Calculated properties

Compound; Functional; Result
RuB2 (110) (Pmmn) covered by Au (100) (Fm-3m); r2SCAN+rVV10; "W_sep 2.76 J/m^2; shortest interfacial contact distance 2.16 Å; ΔΦ (Au relative to RuB2) -0.262 eV"
K3AuO (110) (Pm-3m) covered by CdS (110) (F-43m); r2SCAN+rVV10; "W_sep 0.573 J/m^2; shortest interfacial contact distance 2.08 Å; interfacial dipole 2.91 eV"